{"formula": "B3 C1 V3", "sg": "Cmcm", "xc": "r²SCAN+D3(BJ)", "E_f [eV atom⁻¹]": -0.81}